formula  space group  functional  remark  density [g/cm³]
hexagonal PuPt5  P6/mmm, No. 191  r²SCAN  -  18.5
orthorhombic SrCa3Ru2O8  Iba2, No. 45  r²SCAN  -  5.00
orthorhombic MnRu6Si5  Cmmm, No. 65  r²SCAN  -  8.89
monoclinic CsNbV2O8  P21/m, No. 11  r²SCAN  -  3.68
orthorhombic CuPdSe2  Pmna, No. 53  r²SCAN  -  6.36
orthorhombic LiSrTa2O6(OH)  Ama2, No. 40  r²SCAN  -  6.56
monoclinic La3Si2O  C2/c, No. 15  r²SCAN  -  5.35
rhombohedral SrIn2As2O7  R32, No. 155  r²SCAN  -  4.26
tetragonal La2Pt4Ga3Si  P-4m2, No. 115  r²SCAN  elastically unstable  11.2
Ba3Au2P4  C2/m  r2SCAN+rVV10  -  6.96
ZnGe2F6  C2/c  r2SCAN+rVV10  elastically unstable  3.54
orthorhombic Ba2CaMnN4  Pbca, No. 61  r²SCAN  -  5.01